Calculations on the reaction As-Se + H2O → As-OH + H-Se of one molecule with one As-Se bond in amorphous As2Se3 (at one 2.4 Å bond picked as typical, with the attacked As bonded to 3 Se, and the leaving Se to 1 Se and 1 As at an angle of 97° to the bond, with the molecule beside it, before it reacts) with r²SCAN+rVV10 (remark: a learned potential made the glass) yield a Bader charge of the attacked As of 0.50 e, a Bader charge of the leaving Se of -0.18 e, a Bader charge of the molecule's O of -1.27 e and a Bader charge of the transferred H of 0.60 e.